Within r²SCAN, a dilute Si solute in Cr3Si-type AlMo3 (remark: it replaces Al) is found to have a heat of solution at saturation of 0.04 eV and a change of volume of -2.3 Å³ per solute atom. The V_N defect in C12H16CaK2N12O16 (C2/m, No. 12) (4g site at fractional coordinates 0, 0.15, 0, in equilibrium with the competing phases the host would decompose into) was studied in r2SCAN+rVV10 with HSE06 band edges (remark: further charges may be stable), where its formation energy with Fermi level at valence band top (charge +1) equals -1.10 eV, its formation energy with Fermi level at valence band top (charge 0) equals 1.95 eV and its formation energy with Fermi level at valence band top (charge -1) equals 6.92 eV. A random alloy of VSbO5 (C2/c, No. 15) was studied in r²SCAN, where its mixing energy equals 10.7 meV/atom, its interaction parameter equals 0.149 eV per shared site, its density equals 5.51 g/cm³ and its volume above Vegard's law equals 0.3 %. the Y-Ni-Sn compound YNiSn (Pnma, No. 62) was studied in r²SCAN, where its calculated band gap equals 0.00 eV. The O_i defect in GaAl3O6 (gallium aluminum oxide) (R-3, No. 148) was studied in HSE06, where its transition level above valence band (+1/0) equals 1.45 eV, its transition level below conduction band (+1/0) equals 5.44 eV, its transition level above valence band (0/-2) equals 3.88 eV and its transition level below conduction band (0/-2) equals 3.00 eV. Vacancy-assisted diffusion of substitutional Ca on Mg sites in MgO (magnesium oxide) (Fm-3m, No. 225) (rock-salt, q = -2) was studied in HSE06, where its migration barrier (in all three dimensions) equals 2.27 eV and its top of the highest hop in which the guest moves equals 2.27 eV. Interstitial P in In3GaP4 (P-43m) was studied in r2SCAN with HSE06 band edges, where its transition level above valence band (+1/0) equals 1.02 eV, its transition level below conduction band (+1/0) equals 0.55 eV, its transition level above valence band (0/-1) equals 1.35 eV and its transition level below conduction band (0/-1) equals 0.22 eV. The (10-11) surface of Li2MoO4 (R-3) (ending in O (out of LiO) over Li, Li, O, Mo, O, O and O, from the bulk band edges) was studied in HSE06, where its electron affinity equals 2.83 eV. A neutral Sb vacancy in Sc5Sb3S (P63/mcm) (Sb-rich) was studied in r²SCAN, where its formation energy equals 3.65 eV. Within HSE06, the Te_Sb defect in Li3DySb2 (lithium dysprosium antimonide) (P-3m1, No. 164) (remark: 4f levels left out) is found to have a transition level above valence band (+1/0) of 0.12 eV and a transition level below conduction band (+1/0) of 0.00 eV. The neutral V_B defect in Ni3B (nickel boride) (Pnma, No. 62) (at the B-rich extreme) was studied in r²SCAN, where its unrelaxed formation energy equals 2.07 eV and its change of net moment equals 0.0 μB. The Li_Cd defect in Cd3SiO5 (P4/nmm, No. 129) (4d position, fractional coordinates 0, 0, 0, optimal growth conditions for forming this defect) was studied in r2SCAN with HSE06 band edges (remark: further charges may be stable), where its formation energy with Fermi level in mid gap equals 1.51 eV. A (110)-oriented surface of Mg-Au-Al compound Mg2Au3Al (Cmmm, No. 65) (outermost layer Au, subsurface Mg, Au and Al) was studied in r²SCAN, where its work function equals 4.38 eV. Within HSE06, the V_B defect in Hg2AgBS4 (Pmn21, No. 31) (remark: further charges may be stable) is found to have a transition level above valence band (+1/-1) of 1.06 eV, a transition level below conduction band (+1/-1) of 0.58 eV, a transition level above valence band (-1/-3) of 1.42 eV and a transition level below conduction band (-1/-3) of 0.22 eV. Ge on Sn's site in Sn3GeO8 (Immm) (site 4f at 0.25 0.5 0, in the growth that favours it most) was studied in r2SCAN with HSE06 band edges, where its formation energy with Fermi level at valence band top (charge +2) equals -0.13 eV, its formation energy with Fermi level at valence band top (charge +1) equals -0.35 eV and its formation energy with Fermi level at valence band top (charge 0) equals 0.16 eV. Within HSE06, the (110) surface of Ta4Rh5Sb5 (I-4) (ending in half a plane of Sb over Rh, from the bulk band edges) is found to have an electron affinity of 3.37 eV. Within r²SCAN, a (100)-oriented surface of Ta2Si (tantalum silicide) (Pnma, No. 62) (outermost layer half a plane of Si, subsurface Ta) is found to have a tensile surface stress averaged over directions of 4.7 N/m. Within r²SCAN, double perovskite TaYSr2O6 is found to have an energy above hull of 0.0 meV/atom, a cohesive energy of 6.74 eV/atom, a density of 6.38 g/cm³ and a formation energy with spin-orbit coupling of -3.469 eV/atom. Within r2SCAN+rVV10 with HSE06 band edges, the S_Cd defect in Cd4Te3S (Pmm2, No. 25) (site 1a: 0 0 0) (remark: further charges may be stable) is found to have a unpaired electrons (charge +1) of 1, a unpaired electrons (charge 0) of 0.00 and a unpaired electrons (charge -2) of 0.00. The H_i defect in PtGeSe (Pca21, No. 29) (growth conditions most conducive to defect formation) was studied in r2SCAN with HSE06 band edges, where its formation energy with Fermi level at valence band top (charge +1) equals 1.07 eV and its formation energy with Fermi level at valence band top (charge 0) equals 1.92 eV. Within r2SCAN with HSE06 band edges, Si vacancy in BaSi2P2 (P42mc) (site 4e at 0.17 0.5 0.61, in the growth that favours it most) (remark: further charges may be stable) is found to have a formation energy with Fermi level at valence band top (charge +3) of 2.58 eV, a formation energy with Fermi level at valence band top (charge +2) of 1.80 eV, a formation energy with Fermi level at valence band top (charge +1) of 1.94 eV, a formation energy with Fermi level at valence band top (charge 0) of 2.40 eV and a formation energy with Fermi level at valence band top (charge -2) of 4.75 eV. Within r2SCAN+rVV10 with HSE06 band edges, the Mg_Al defect in Sr2GaAlSe5 (strontium gallium aluminum selenide) (Cmc21, No. 36) (growth conditions most conducive to defect formation) (remark: further charges may be stable) is found to have a formation energy with Fermi level in mid gap of -0.50 eV. The V_Se–Al_Zn pair in zinc-blende ZnSe (F-43m, No. 216) was studied in HSE06 (remark: the host may rearrange around Al_Zn–v_Se(-1); shallow levels aren't counted), where its lowest stable charge equals -1 e. Within r2SCAN+rVV10 with HSE06 band edges, the Pd_i defect in cubic InP (F-43m, No. 216) (remark: further charges may be stable) is found to have a unpaired electrons (charge +1) of 1 and a unpaired electrons (charge 0) of 0.00.